Calculated properties

* an O vacancy in amorphous In-Zn oxide (In:Zn = 5:1), 174-atom sample no. 3, Fermi level at the conduction band minimum, against ½O2: HISS (remark: a learned potential made the glass; not checked against measurements; corrected for the glass's own relaxation) defect formation energy at the lowest-energy site, q = +2 1.87 eV, defect formation energy at the lowest-energy site, q = 0 2.50 eV
* missing oxygen atom in amorphous In-Ga oxide with an In-to-Ga atomic ratio of 3:1, structure 1, 180 atoms per cell, E$_{F}$ = E$_{C}$, μ = ½E(O$_{2}$): hybrid DFT (HSE06) (remark: a learned potential made the glass; not checked against measurements) defect formation energy at the lowest-energy site, q = +2 1.46 eV
* interstitial H in amorphous In-Zn oxide (In:Zn = 1:2), 156-atom sample no. 5, Fermi level at the conduction band minimum, against ½H2: HISS (remark: a learned potential made the glass; not checked against measurements) defect formation energy at the lowest-energy site, q = +1 -0.95 eV, formation energy of the charge -1 defect at its most stable site, with only hydrides counted in the -1 state 0.63 eV
* hydrogen interstitial (H_i) in a-In-Ga-Zn-O with In:Ga:Zn = 2:1:3, structure 7, 162 atoms per cell, E$_{F}$ = E$_{C}$, μ = ½E(H$_{2}$): HISS (remark: a learned potential made the glass; not checked against measurements) defect formation energy at the lowest-energy site, q = +1 -0.74 eV, formation energy of the charge -1 defect at its most stable site, with only hydrides counted in the -1 state 0.53 eV
* interstitial H in non-crystalline In-Ga oxide of metal ratio In:Ga = 2:1, structure 8, 180 atoms per cell, E$_{F}$ = E$_{C}$, μ = ½E(H$_{2}$): DD-PBE0 (remark: a learned potential made the glass; not checked against measurements; includes a lasting rearrangement of the glass) E$_{form}$ at the most stable site (OH beside 2 trapped e⁻, q = -1) 0.14 eV
* H interstitial in low-density amorphous InGaZnO$_{4}$ (5.24 g/cm³), structure 8, 168 atoms per cell, E$_{F}$ = E$_{C}$, μ = ½E(H$_{2}$): DFT (r2SCAN) (remark: a learned potential made the glass; not checked against measurements; includes a lasting rearrangement of the glass) E$_{form}$ at the most stable site (OH beside 2 trapped e⁻, q = -1) 0.22 eV
* an O vacancy in amorphous In-Zn oxide (In:Zn = 2:1), 168-atom sample no. 8, Fermi level at the conduction band minimum, against ½O2: HISS (remark: a learned potential made the glass; not checked against measurements) defect formation energy at the lowest-energy site, q = +2 2.27 eV, defect formation energy at the lowest-energy site, q = 0 2.94 eV
* O vacancy in amorphous In–Ga–Zn–O with a cation ratio In:Ga:Zn of 1:2:1, structure 7, 171 atoms per cell, E$_{F}$ = E$_{C}$, μ = ½E(O$_{2}$): HISS (remark: a learned potential made the glass; not checked against measurements) defect formation energy at the lowest-energy site, q = +2 2.97 eV, defect formation energy at the lowest-energy site, q = 0 2.60 eV
* hydrogen interstitial (H_i) in a-In-Ga-Zn-O with In:Ga:Zn = 3:1:2, structure 4, 168 atoms per cell, E$_{F}$ = E$_{C}$, μ = ½E(H$_{2}$): HSE06 (relaxed in HSE06) (remark: a learned potential made the glass; not checked against measurements; includes a lasting rearrangement of the glass) E$_{form}$ at the most stable site (OH beside 2 trapped e⁻, q = -1) 0.06 eV
* O vacancy in amorphous In–Ga–Zn–O with a cation ratio In:Ga:Zn of 5:1:6, structure 7, 162 atoms per cell, E$_{F}$ = E$_{C}$, μ = ½E(O$_{2}$): hybrid DFT (HSE06) (remark: a learned potential made the glass; not checked against measurements) defect formation energy at the lowest-energy site, q = 0 2.33 eV
* O vacancy in amorphous In–Ga–Zn–O with a cation ratio In:Ga:Zn of 3:1:1, mean across samples, E$_{F}$ at CBM, reservoir ½O$_{2}$: HSE06 (relaxed in HSE06) (remark: a learned potential made the glass; not checked against measurements) defect formation energy at the lowest-energy site, q = +2 1.62 eV, defect formation energy at the lowest-energy site, q = 0 2.40 eV
* missing oxygen atom in amorphous In-Zn oxide with an In-to-Zn atomic ratio of 1:3, structure 7, 153 atoms per cell, E$_{F}$ = E$_{C}$, μ = ½E(O$_{2}$): HISS (remark: a learned potential made the glass; not checked against measurements) defect formation energy at the lowest-energy site, q = +2 1.99 eV, defect formation energy at the lowest-energy site, q = 0 2.06 eV
* missing oxygen atom in amorphous Ga-Zn oxide with an Ga-to-Zn atomic ratio of 1:5, structure 4, 150 atoms per cell, E$_{F}$ = E$_{C}$, μ = ½E(O$_{2}$): HSE06 (relaxed in HSE06) (remark: a learned potential made the glass; not checked against measurements) defect formation energy at the lowest-energy site, q = +2 3.16 eV, defect formation energy at the lowest-energy site, q = 0 2.88 eV
* O vacancy in amorphous In–Ga–Zn–O with a cation ratio In:Ga:Zn of 10:1:1, structure 4, 177 atoms per cell, E$_{F}$ = E$_{C}$, μ = ½E(O$_{2}$): hybrid DFT (HSE06) (remark: a learned potential made the glass; not checked against measurements) defect formation energy at the lowest-energy site, q = +2 1.07 eV
* an O vacancy in amorphous Ga-Zn oxide (Ga:Zn = 1:1), 162-atom sample no. 2, Fermi level at the conduction band minimum, against ½O2: hybrid DFT (HSE06) (remark: a learned potential made the glass; not checked against measurements) defect formation energy at the lowest-energy site, q = +2 2.68 eV, defect formation energy at the lowest-energy site, q = 0 3.00 eV
* interstitial H in amorphous In-Ga-Zn oxide (In:Ga:Zn = 4:1:1), 174-atom sample no. 2, Fermi level at the conduction band minimum, against ½H2: HSE06 (relaxed in HSE06) (remark: a learned potential made the glass; not checked against measurements) defect formation energy at the lowest-energy site, q = +1 -1.23 eV, formation energy of the charge -1 defect at its most stable site, with only hydrides counted in the -1 state 0.78 eV
* interstitial H in non-crystalline In-Zn oxide of metal ratio In:Zn = 1:5, structure 3, 150 atoms per cell, E$_{F}$ = E$_{C}$, μ = ½E(H$_{2}$): HISS (remark: a learned potential made the glass; not checked against measurements; includes a lasting rearrangement of the glass) E$_{form}$ at the most stable site (OH beside 2 trapped e⁻, q = -1) -0.52 eV
* hydrogen interstitial (H_i) in a-In-Ga-Zn-O with In:Ga:Zn = 2:1:2, structure 2, 161 atoms per cell, E$_{F}$ = E$_{C}$, μ = ½E(H$_{2}$): DFT (r2SCAN) (remark: a learned potential made the glass; not checked against measurements) defect formation energy at the lowest-energy site, q = +1 -1.45 eV, formation energy of the charge -1 defect at its most stable site, with only hydrides counted in the -1 state 0.85 eV
* hydrogen interstitial (H_i) in a-In-Ga-Zn-O with In:Ga:Zn = 1:1:2, structure 3, 162 atoms per cell, E$_{F}$ = E$_{C}$, μ = ½E(H$_{2}$): DD-PBE0 (remark: a learned potential made the glass; not checked against measurements; includes a lasting rearrangement of the glass) E$_{form}$ at the most stable site (OH beside 2 trapped e⁻, q = -1) 0.17 eV
* O vacancy in amorphous In–Ga–Zn–O with a cation ratio In:Ga:Zn of 4:2:3, structure 4, 168 atoms per cell, E$_{F}$ = E$_{C}$, μ = ½E(O$_{2}$): HISS (remark: a learned potential made the glass; not checked against measurements) defect formation energy at the lowest-energy site, q = +2 2.94 eV, defect formation energy at the lowest-energy site, q = 0 2.92 eV
* hydrogen interstitial (H_i) in a-In-Ga-Zn-O with In:Ga:Zn = 2:3:1, structure 3, 174 atoms per cell, E$_{F}$ = E$_{C}$, μ = ½E(H$_{2}$): hybrid DFT (HSE06) (remark: a learned potential made the glass; not checked against measurements) defect formation energy at the lowest-energy site, q = +1 -0.78 eV, formation energy of the charge -1 defect at its most stable site, with only hydrides counted in the -1 state 0.56 eV
* an O vacancy in amorphous Ga-Zn oxide (Ga:Zn = 1:2), 156-atom sample no. 7, Fermi level at the conduction band minimum, against ½O2: hybrid DFT (HSE06) (remark: a learned potential made the glass; not checked against measurements) defect formation energy at the lowest-energy site, q = +2 2.93 eV, defect formation energy at the lowest-energy site, q = 0 2.84 eV
* missing oxygen atom in amorphous In-Ga oxide with an In-to-Ga atomic ratio of 1:1, structure 8, 180 atoms per cell, E$_{F}$ = E$_{C}$, μ = ½E(O$_{2}$): HISS (remark: a learned potential made the glass; not checked against measurements; corrected for the glass's own relaxation) defect formation energy at the lowest-energy site, q = +2 2.76 eV
* hydrogen interstitial (H_i) in a-In-Ga-Zn-O with In:Ga:Zn = 5:1:3, structure 6, 168 atoms per cell, E$_{F}$ = E$_{C}$, μ = ½E(H$_{2}$): HSE06 (relaxed in HSE06) (remark: a learned potential made the glass; not checked against measurements) defect formation energy at the lowest-energy site, q = +1 -1.36 eV, formation energy of the charge -1 defect at its most stable site, with only hydrides counted in the -1 state 1.00 eV, E$_{form}$ at the most stable site (OH beside 2 trapped e⁻, q = -1) 0.30 eV